{"compound": "BN", "space_group": "F-43m", "system": "pair made of a vacant B site and Si on the B site, charge -1, spin 1/2, about Cs symmetry, nucleus: N with 3 B at 1.52 Å, with the most spin", "method": "r2SCAN on HSE06 geometries", "remark": "in a test radical the isotropic part was over 25% off the all-electron value", "isotropic ¹⁴N hfcc [MHz]": 71.1, "dipolar hyperfine coupling T of ¹⁴N (A∥ = A_iso + 2T) [MHz]": 36.2}
{"compound": "2H-AlN", "system": "pair made of S on the N site and Hf on the Al site, charge +1, spin 1/2, about Cs symmetry, nucleus: N with 4 Al at 1.96 to 1.98 Å and 1 Hf at 2.40 Å, 2.4 Å from the atom with the most spin", "method": "DD-PBE0 on HSE06 geometries", "isotropic ¹⁴N hfcc [MHz]": -1.18, "dipolar hyperfine coupling T of ¹⁴N (A∥ = A_iso + 2T) [MHz]": 1.05, "¹⁴N quadrupole coupling constant e²qQ/h [MHz]": 0.47, "Voronoi atomic spin population ρ [electrons]": 0.030}
{"compound": "beta-N4Si3", "system": "Ag on the Si site, charge +1, spin 2, about Cs symmetry, nucleus: N with 2 Si at 1.71 Å and 1 Ag at 2.05 Å, 3.08 Å from the atom with the most spin", "method": "HSE", "remark": "the ground state is unsure", "isotropic ¹⁴N hfcc [MHz]": 6.79, "dipolar hyperfine coupling T of ¹⁴N (A∥ = A_iso + 2T) [MHz]": 6.10, "¹⁴N quadrupole coupling constant e²qQ/h [MHz]": 3.41, "EFG asymmetry parameter η": 0.71, "Voronoi atomic spin population ρ [electrons]": 0.545, "s contribution to the site's PAW-sphere spin magnetisation [electrons]": 0.017}
{"compound": "wurtzite GaN", "system": "pair made of Li on the Ga site and Ge on the Ga site, charge +1, spin 1, about C1 symmetry, nucleus: N with 3 Ga at 1.94 to 1.95 Å and 1 Li at 2.33 Å, with the most spin", "method": "r2SCAN on HSE06 geometries", "remark": "in a test radical the isotropic part was over 25% off the all-electron value", "isotropic ¹⁴N hfcc [MHz]": 22.9, "dipolar hyperfine coupling T of ¹⁴N (A∥ = A_iso + 2T) [MHz]": 15.6}